Relaxed structures from a DFT study of interstitial O near the interface of amorphous HfO2 on monolayer WS2

They can include metastable forms and reference structures, such as a clean host or a free molecule. Learned potentials proposed many of the starting structures, and made any amorphous part.

A periodic cell (H16Hf92O193S64W32, charge -2), relaxed in HSE06+D3(BJ):
397
Lattice="12.6809 10.9819 0 -12.6808 10.9819 0 0 0 19.6542" pbc="T T T"
S 1.379 1.477 1.508
S -3.376 4.199 1.527
S -0.201 4.206 1.514
S 2.959 4.217 1.541
S -1.793 6.942 1.49
S -4.984 6.951 1.508
S 1.386 6.958 1.512
S 4.53 6.981 1.546
S 7.704 6.964 1.508
S -9.71 9.716 1.514
S -6.564 9.713 1.526
S -3.379 9.726 1.514
S -0.189 9.713 1.484
S 2.974 9.723 1.523
S 6.122 9.724 1.546
S 9.299 9.731 1.517
S -8.146 12.46 1.52
S -4.98 12.455 1.505
S -1.788 12.461 1.528
S 1.383 12.456 1.529
S 4.536 12.462 1.544
S 7.701 12.457 1.522
S 10.891 12.464 1.52
S -6.56 15.196 1.519
S -3.371 15.182 1.521
S -0.199 15.186 1.528
S 6.116 15.195 1.537
S -1.789 17.924 1.492
S 1.387 17.932 1.521
S -0.193 20.692 1.479
S 2.959 15.197 1.564
S 4.524 17.956 1.56
W -4.976 8.787 3.049
W -1.777 8.783 3.024
W -3.387 17.026 3.048
W -1.78 19.768 3.025
W 1.379 19.773 3.05
W -0.206 0.55 3.05
W -1.784 3.303 3.08
W 1.373 3.296 3.082
W -3.387 6.045 3.05
W -0.205 6.042 3.054
W 2.96 6.048 3.084
W 6.127 6.049 3.068
W -6.556 6.051 3.082
W -8.137 8.804 3.088
W 1.382 8.79 3.053
W 4.545 8.802 3.091
W 7.71 8.792 3.064
W -9.731 11.545 3.069
W -6.558 11.539 3.069
W -3.392 11.545 3.055
W -0.207 11.524 3.063
W 2.954 11.542 3.092
W 6.126 11.545 3.092
W 9.301 11.552 3.065
W -8.136 14.284 3.08
W -4.972 14.283 3.06
W -1.79 14.285 3.084
W 1.371 14.276 3.1
W 4.546 14.284 3.103
W 7.711 14.285 3.073
W -0.206 17.025 3.065
W 2.958 17.032 3.103
S 1.352 1.459 4.613
S -3.378 4.225 4.62
S -0.204 4.23 4.627
S 2.964 4.214 4.638
S -4.96 6.97 4.612
S -1.802 6.963 4.582
S 1.371 6.964 4.617
S 4.553 6.963 4.631
S 7.719 6.963 4.611
S -9.735 9.715 4.619
S -6.538 9.71 4.627
S -3.369 9.682 4.558
S -0.204 9.681 4.585
S 2.947 9.702 4.632
S 6.14 9.707 4.641
S 9.318 9.692 4.573
S -8.141 12.45 4.624
S -1.813 12.431 4.615
S 1.349 12.433 4.627
S 10.893 12.444 4.617
S -4.975 12.455 4.615
S 7.72 12.458 4.631
S -6.546 15.204 4.618
S -3.389 15.206 4.616
S -0.214 15.211 4.636
S 6.14 15.208 4.635
S -1.809 17.948 4.582
S 1.367 17.957 4.627
S 4.551 17.958 4.645
S -0.207 20.673 4.576
S 4.54 12.451 4.651
S 2.963 15.199 4.657
H -3.677 10.013 6.73
H 9.453 10.337 6.67
H -1.425 7.218 7.103
O -10.171 12.747 7.139
H -1.469 18.26 7.075
H -3.824 3.398 7.203
O 2.415 12.878 7.214
H -3.653 14.299 7.156
O -0.278 2.589 7.259
O -0.802 10.513 7.32
O 12.162 10.555 7.296
O -0.64 13.447 7.342
O -0.535 7.317 7.45
O -3.564 10.705 7.383
O 9.487 10.917 7.433
H 6.321 16.363 7.389
O -0.56 18.338 7.374
O -5.874 6.207 7.521
O 3.62 6.651 7.54
O -8.118 9.444 7.496
H -6.312 16.346 7.507
O 6.688 6.274 7.612
Hf -1.953 12.048 7.585
O 1.569 15.623 7.616
O 3.665 17.47 7.606
O 1.684 4.585 7.725
O -7.313 14.799 7.765
O 5.329 14.797 7.759
O -10.668 9.552 7.857
O 4.272 9.737 7.884
Hf 11.27 12.147 7.913
O -3.741 13.711 7.917
O 1.885 9.664 8.041
Hf -9.372 11.194 8.014
O -7.397 11.925 8.086
O 8.725 13.954 8.057
Hf 3.669 4.784 8.24
Hf 3.587 15.616 8.236
O 5.124 12.04 8.293
Hf 1.024 13.724 8.348
O 7.536 9.026 8.438
Hf 3.059 11.415 8.364
O -1.642 15.872 8.388
Hf 0.086 20.078 8.394
Hf 1.322 2.574 8.517
O -1.622 4.81 8.454
Hf -0.049 9.128 8.473
Hf 0.156 5.615 8.628
O -5.136 8.852 8.561
Hf -6.079 13.481 8.647
Hf 0.129 16.701 8.584
Hf -9.281 8.12 8.653
Hf 3.25 8.134 8.717
Hf 6.569 13.568 8.713
Hf -6.736 10.087 8.883
Hf 5.936 10.208 8.894
O 1.357 18.359 9.044
O 1.312 7.375 9.121
Hf -5.496 6.882 9.298
Hf 7.203 7.111 9.274
O -5.202 11.594 9.293
O 7.438 11.644 9.274
O 1 12.008 9.336
O -3.532 6.378 9.418
O -1.995 8.804 9.426
Hf 9.088 10.099 9.381
O -3.59 17.366 9.407
O -1.979 19.824 9.389
O -0.083 1.335 9.493
Hf -3.642 9.996 9.459
O -2.238 11.646 9.477
O 2.956 14.044 9.543
O 3.13 3.311 9.563
O -7.387 7.764 9.628
O 5.289 8.055 9.632
O 10.192 11.777 9.577
O -10.379 11.931 9.604
O -5.199 15.267 9.562
Hf -3.094 15.342 9.636
Hf -3.137 4.371 9.66
O -8.685 10.137 9.736
O 7.373 15.466 9.666
O 0.679 15.16 10.005
O 0.747 4.169 10.12
O 3.597 5.699 10.089
O 3.655 16.397 10.118
O 0.536 20.587 10.311
O -0.531 6.463 10.437
O 0.449 9.574 10.414
O 3.123 11.084 10.364
O -0.508 17.479 10.414
O -6.758 13.443 10.507
O 5.915 13.521 10.58
O -1.582 14.152 10.615
O -1.639 3.25 10.709
O 8.424 8.514 10.82
O 5.757 10.555 10.835
O 3.055 19.006 10.847
O 3.059 8.241 10.878
O -4.195 8.484 10.894
O -6.521 10.236 10.931
Hf -2.478 18.338 10.897
Hf -2.477 7.326 10.954
O 6.524 6.191 11.05
Hf -11.663 11.523 11.086
O -4.15 13.588 11.076
O 8.489 13.651 11.069
Hf 0.899 7.784 11.241
Hf 1.113 11.399 11.226
Hf 0.943 18.789 11.159
Hf 2.709 4.063 11.349
O -6.121 6.203 11.26
Hf -2.417 12.518 11.346
Hf 4.63 6.848 11.384
O -3.81 10.894 11.357
O 8.793 10.893 11.374
Hf 10.271 12.575 11.393
Hf 2.76 14.914 11.358
O -2.449 16.318 11.382
Hf 4.603 17.681 11.389
O -2.494 5.358 11.478
Hf -5.64 11.98 11.475
Hf 7.056 12.036 11.479
Hf -5.885 15.097 11.527
Hf 6.812 15.133 11.638
Hf -0.571 4.694 11.72
Hf -8.525 9.98 11.7
Hf -0.533 15.643 11.66
Hf 4.003 10.108 11.883
O 1.432 5.607 12.004
O 1.47 16.481 11.962
O 1.709 2.314 12.067
O 1.718 13.222 12.104
O -1.052 19.196 12.107
O 4.803 4.438 12.17
O -1.048 8.17 12.161
O -0.685 11.691 12.23
O 4.797 15.378 12.243
O -0.711 0.741 12.276
O -10.482 10.323 12.317
O -7.488 8.449 12.499
O 5.252 8.546 12.503
O 2.068 10.246 12.571
Hf 8.233 9.298 12.748
O -7.89 11.558 12.738
Hf -4.468 9.29 12.764
O -5.9 13.47 13.049
O -4.539 15.669 13.024
O -3.432 18.383 12.978
O 1.497 18.896 13.031
O -4.517 4.659 13.138
O -3.453 7.4 13.073
O 1.475 7.909 13.122
O 4.515 11.539 13.1
O 6.791 13.415 13.11
O 7.109 10.87 13.244
O 3.736 6.566 13.261
O -5.399 10.95 13.333
O -2.882 12.688 13.33
O 3.712 17.484 13.294
O -0.42 3.593 13.424
O 9.731 12.659 13.372
O -0.405 14.561 13.379
O -2.749 9.799 13.537
O 9.929 9.802 13.541
O 2.709 4.063 13.611
O 2.717 14.985 13.635
O -0.51 17.123 13.656
O -0.524 6.152 13.751
Hf 1.735 17.057 14.013
Hf -1.637 18.932 14.026
Hf 1.291 2.602 14.118
Hf 1.741 6.096 14.058
Hf -1.674 7.952 14.084
O 5.999 5.981 14.212
Hf -1.55 11.322 14.162
Hf 11.13 11.322 14.176
Hf 1.292 13.561 14.154
O -6.693 5.939 14.278
Hf -4.187 14.007 14.26
Hf 1.624 20.482 14.29
Hf 4.574 4.521 14.374
Hf -7.678 7.744 14.371
Hf 5.042 7.795 14.376
O -5.545 8.319 14.432
O 7.188 8.323 14.429
Hf 1.579 9.456 14.449
Hf -6.833 11.891 14.386
Hf 8.502 13.996 14.361
Hf 4.553 15.475 14.445
Hf -4.639 17.274 14.386
Hf -4.649 6.291 14.46
Hf 5.855 11.872 14.479
O -0.421 20.572 14.518
O -0.455 9.589 14.576
O -10.959 11.546 14.61
O 1.688 11.525 14.728
O -9.144 9.115 14.823
O 3.536 9.085 14.899
O -7.971 13.505 15.043
O 4.748 13.511 15.149
O -2.696 17.184 15.127
O -2.7 6.204 15.216
Hf -1.151 15.762 15.18
Hf -1.146 4.794 15.259
O 0.899 15.529 15.327
O -0.252 1.724 15.361
O 0.908 4.555 15.359
O -0.271 12.744 15.364
O 1.353 18.544 15.36
O -2.51 3.269 15.513
O 3.366 5.747 15.53
O 1.319 7.536 15.459
O -5.222 12.801 15.52
O -2.533 14.266 15.465
O -4.86 15.532 15.504
O -4.858 4.552 15.603
O -7.028 10.317 15.636
O 7.479 12.78 15.609
O 3.331 16.705 15.561
O 5.692 10.272 15.701
O -2.533 11.529 15.842
O -2.726 8.724 15.936
O 9.926 8.733 15.915
O 10.151 11.517 15.864
O 2.244 2.598 16.088
O 2.243 13.587 16.131
O -7.501 7.815 16.399
O 5.233 7.788 16.412
O -0.707 17.523 16.418
O 7.842 6.941 16.496
O -4.878 6.981 16.544
O -0.707 6.485 16.569
Hf -5.677 8.935 16.58
Hf 7.063 8.901 16.622
O -11.051 9.689 16.604
O -7.4 15.469 16.578
O 1.634 9.677 16.713
Hf -11.414 11.708 16.688
O 5.256 15.49 16.662
Hf -8.843 9.518 16.841
Hf 1.271 11.715 16.757
Hf 3.877 9.503 16.898
Hf -1.489 13.079 17.041
Hf -8.454 13.459 17.041
Hf -1.468 2.066 17.069
Hf 4.215 13.472 17.121
Hf -2.517 18.101 17.11
O -0.853 4.041 17.216
Hf -2.512 7.141 17.18
O -4.636 10.514 17.188
O 8.05 10.524 17.248
O -0.886 15.071 17.166
Hf 0.812 18.721 17.227
Hf 1.225 3.968 17.311
Hf 0.825 7.71 17.327
O -9.36 11.528 17.268
O 3.329 11.525 17.328
Hf 1.195 14.978 17.299
Hf -5.492 16.048 17.315
Hf -5.513 5.09 17.389
Hf -2.433 10.197 17.395
Hf 10.241 10.178 17.398
O -0.633 11.13 17.441
O 12.056 11.1 17.436
Hf 3.792 5.961 17.469
Hf -4.958 12.541 17.472
Hf 3.755 16.96 17.494
Hf 7.72 12.551 17.568
O 3.054 7.894 17.845
O 3.006 18.906 17.815
O 1.643 5.893 17.916
O -6.901 12.558 17.887
O 1.588 16.912 17.878
O -1.073 19.436 17.948
O 0.573 2.184 18.018
O -1.049 8.481 17.986
O 5.769 12.57 17.956
O 0.522 13.217 18.03
O 3.252 3.964 18.054
O -7.095 9.512 18.135
O -4.871 14.416 18.131
O 3.203 14.979 18.099
O 5.632 9.437 18.186
O -2.968 12.265 18.204
O 9.73 12.274 18.235
O 7.78 14.435 18.211
O -3.521 16.639 18.228
O -3.538 5.678 18.276
O -3.657 8.549 18.347
O 8.974 8.498 18.3
O 5.658 6.04 18.541
H -6.92 10.406 18.455
H 5.826 10.306 18.556
H -3.145 15.849 18.619
O 5.622 17.092 18.566
H -3.169 4.886 18.672
H 5.817 6.82 19.077
H -6.903 6.91 19.071
H 8.858 8.313 19.232
H -3.74 8.404 19.289
